{"formula": "HfO₈Si₂Sn", "sg": "I-4m2", "case": "In_Si (site 1 of 2), with 12.5% indium", "xc": "r²SCAN", "total spin moment ms of the cell [Bohr magnetons]": 0.998, "highest spin magnetic moment among all atomic sites [Bohr magnetons]": 0.098}
{"formula": "GeN₈Si₅", "sg": "Pm", "case": "neutral V_N (site 2 of 8), 28-atom host supercell", "xc": "r²SCAN", "total spin moment ms of the cell [Bohr magnetons]": 1, "highest spin magnetic moment among all atomic sites [Bohr magnetons]": 0.227}
{"formula": "Br₂PPb₂Rb", "sg": "P-6m2", "case": "S_P, 1 out of 4", "xc": "PBE", "remark": "doubtful", "total spin moment ms of the cell [Bohr magnetons]": 0.319, "highest spin magnetic moment among all atomic sites [Bohr magnetons]": 0.014}
{"formula": "YOI", "case": "F substituting for O in a sheet, 1 in 8", "xc": "PBE", "remark": "doubtful", "total spin moment ms of the cell [Bohr magnetons]": 0.000, "highest spin magnetic moment among all atomic sites [Bohr magnetons]": 0.000}
{"formula": "2H-WSe2", "sg": "P63/mmc", "case": "Br substituting for Se, under +1% of biaxial strain in the (0001) plane, 6.25% Br", "xc": "LDA", "remark": "doubtful", "total spin moment ms of the cell [Bohr magnetons]": 0.001, "highest spin magnetic moment among all atomic sites [Bohr magnetons]": 0.000}
{"formula": "carbon", "sg": "Ia-3", "case": "Ga_C, 1 out of 32", "xc": "PBE", "total spin moment ms of the cell [Bohr magnetons]": 0.980, "highest spin magnetic moment among all atomic sites [Bohr magnetons]": 0.329}
{"formula": "β-Ge3N4", "sg": "P63/m", "case": "In substituting for Ge, 1 in 12", "xc": "optB86b-vdW", "remark": "doubtful: the moment doesn't fit the electron count, so bands are partly filled on this k-mesh", "total spin moment ms of the cell [Bohr magnetons]": 0.867, "highest spin magnetic moment among all atomic sites [Bohr magnetons]": 0.159}
{"formula": "Ge₃N₈Si₃", "sg": "R3", "case": "neutral V_N (next to 2 Ge and 1 Si), 28-atom host supercell", "xc": "PBE", "remark": "doubtful: the moment doesn't fit the electron count, so bands are partly filled on this k-mesh", "total spin moment ms of the cell [Bohr magnetons]": 0.898, "highest spin magnetic moment among all atomic sites [Bohr magnetons]": 0.065}
{"formula": "S₂Se₂SnZr", "sg": "P3m1", "case": "Br_S (next to 3 Sn), 1 out of 8", "xc": "HSE06", "remark": "doubtful", "total spin moment ms of the cell [Bohr magnetons]": 0.500, "highest spin magnetic moment among all atomic sites [Bohr magnetons]": 0.052}
{"formula": "AsIn₂P", "sg": "P3m1", "case": "Fe_In (next to 1 As and 3 P), 1 out of 18", "xc": "LDA", "remark": "doubtful: the moment doesn't fit the electron count, so bands are partly filled on this k-mesh", "total spin moment ms of the cell [Bohr magnetons]": 4.796, "highest spin magnetic moment among all atomic sites [Bohr magnetons]": 3.540}
{"formula": "P", "case": "Ge substituting for P in a sheet, 1 in 32", "xc": "PBEsol", "total spin moment ms of the cell [Bohr magnetons]": 1, "highest spin magnetic moment among all atomic sites [Bohr magnetons]": 0.126}
{"formula": "zircon-type lutetium orthoarsenate", "case": "Mo_As, 1 out of 8", "xc": "PBEsol", "total spin moment ms of the cell [Bohr magnetons]": 1}
{"formula": "AlGaN₂", "sg": "Pmc2₁", "case": "Fe_Ga, 1 out of 8", "xc": "RPBE", "total spin moment ms of the cell [Bohr magnetons]": 5, "highest spin magnetic moment among all atomic sites [Bohr magnetons]": 3.897}
{"formula": "Sc2GaN3", "sg": "P-3m1", "case": "Cd substituting for Ga, 1 in 4", "xc": "HSE06", "remark": "doubtful", "total spin moment ms of the cell [Bohr magnetons]": 0.250, "highest spin magnetic moment among all atomic sites [Bohr magnetons]": 0.028}
{"formula": "Na3LiS4", "sg": "P3m1", "case": "N substituting for S (site 4 of 8), 12.5% N", "xc": "PBE+D3(BJ)", "total spin moment ms of the cell [Bohr magnetons]": 1, "highest spin magnetic moment among all atomic sites [Bohr magnetons]": 0.582}
{"formula": "Na3SbO3", "sg": "I-43m", "case": "neutral Sb vacancy, 28-atom cell", "xc": "PBEsol", "total spin moment ms of the cell [Bohr magnetons]": 3, "highest spin magnetic moment among all atomic sites [Bohr magnetons]": 0.669}
{"formula": "HfTi2VO8", "sg": "Cmmm", "case": "neutral O vacancy (next to 1 Hf, 1 Ti and 1 V), 24-atom cell", "xc": "LDA", "total spin moment ms of the cell [Bohr magnetons]": 3.999}
{"formula": "LaN₄Y₃", "sg": "Cmmm", "case": "neutral V_N (next to 1 La and 5 Y), 32-atom host supercell", "xc": "PBEsol", "remark": "doubtful: the moment doesn't fit the electron count, so bands are partly filled on this k-mesh", "total spin moment ms of the cell [Bohr magnetons]": 0.556, "highest spin magnetic moment among all atomic sites [Bohr magnetons]": 0.021}
{"formula": "CdBe3SSe3", "sg": "R3m", "case": "neutral Cd vacancy, 32-atom cell", "xc": "WC", "remark": "doubtful: the moment doesn't fit the electron count, so bands are partly filled on this k-mesh", "total spin moment ms of the cell [Bohr magnetons]": 0.922, "highest spin magnetic moment among all atomic sites [Bohr magnetons]": 0.110}
{"formula": "tin(IV) oxide", "sg": "P3₁21", "case": "Ga_Sn, with 16.7% gallium", "xc": "revTPSS", "total spin moment ms of the cell [Bohr magnetons]": 1, "highest spin magnetic moment among all atomic sites [Bohr magnetons]": 0.406}
{"formula": "chromium silicon tritelluride", "sg": "R-3", "case": "Ga_Si, 1 out of 6", "xc": "r²SCAN", "remark": "doubtful: the moment doesn't fit the electron count, so bands are partly filled on this k-mesh", "total spin moment ms of the cell [Bohr magnetons]": 17.88, "highest spin magnetic moment among all atomic sites [Bohr magnetons]": 3.293}
{"formula": "Hf2N2S", "sg": "P-3m1", "case": "C substituting for N, 25% C", "xc": "r²SCAN", "remark": "doubtful: the moment doesn't fit the electron count, so bands are partly filled on this k-mesh", "total spin moment ms of the cell [Bohr magnetons]": 0.781, "highest spin magnetic moment among all atomic sites [Bohr magnetons]": 0.352}
{"formula": "Mg₃O₄Zn", "sg": "Cmmm", "case": "Ag_Zn, 1 out of 4", "xc": "PBE+D3(BJ)", "total spin moment ms of the cell [Bohr magnetons]": 1, "highest spin magnetic moment among all atomic sites [Bohr magnetons]": 0.409}
{"formula": "Ge₅HfN₈", "sg": "I-4", "case": "neutral V_N (next to 2 Ge and 1 Hf), 28-atom host supercell", "xc": "PBEsol", "remark": "doubtful: the moment doesn't fit the electron count, so bands are partly filled on this k-mesh", "total spin moment ms of the cell [Bohr magnetons]": 0.682, "highest spin magnetic moment among all atomic sites [Bohr magnetons]": 0.082}
{"formula": "willemite-II trisilicon tetranitride", "sg": "I-43d", "case": "neutral V_Si, 28-atom host supercell", "xc": "PBEsol", "total spin moment ms of the cell [Bohr magnetons]": 4, "highest spin magnetic moment among all atomic sites [Bohr magnetons]": 0.435}
{"formula": "gallium mononitride", "case": "neutral V_Ga, 36-atom host supercell", "xc": "r²SCAN", "total spin moment ms of the cell [Bohr magnetons]": 3, "highest spin magnetic moment among all atomic sites [Bohr magnetons]": 0.519}
{"formula": "Ga₂S₂Te", "sg": "I4₁md", "case": "Pb_Ga, 1 out of 12", "xc": "PBEsol", "total spin moment ms of the cell [Bohr magnetons]": 1, "highest spin magnetic moment among all atomic sites [Bohr magnetons]": 0.192}
{"formula": "LiO₆SbSn₂", "sg": "R3", "case": "neutral Li_Sn (site 1 of 2), 30-atom host supercell", "xc": "PBE", "remark": "doubtful", "total spin moment ms of the cell [Bohr magnetons]": 0.125, "highest spin magnetic moment among all atomic sites [Bohr magnetons]": 0.031}
{"formula": "GaF3", "sg": "R-3c", "case": "V substituting for Ga, 1 in 8", "xc": "LDA", "total spin moment ms of the cell [Bohr magnetons]": 2, "highest spin magnetic moment among all atomic sites [Bohr magnetons]": 1.996}
{"formula": "Li2S", "sg": "Immm", "case": "neutral Li vacancy, under +3.6% of biaxial strain in the (110) plane, 24-atom cell", "xc": "PBE", "remark": "doubtful", "total spin moment ms of the cell [Bohr magnetons]": 0.327, "highest spin magnetic moment among all atomic sites [Bohr magnetons]": 0.045}
{"formula": "MoSe₄W", "sg": "P-6m2", "case": "neutral Se_W, 24-atom host supercell", "xc": "PBE+D3(BJ)", "remark": "doubtful", "total spin moment ms of the cell [Bohr magnetons]": 0.118, "highest spin magnetic moment among all atomic sites [Bohr magnetons]": 0.053}
{"formula": "antifluorite Li2Se", "sg": "Fm-3m", "case": "I substituting for Se, 1 in 16", "xc": "PW91", "remark": "doubtful", "total spin moment ms of the cell [Bohr magnetons]": 0.149, "highest spin magnetic moment among all atomic sites [Bohr magnetons]": 0.001}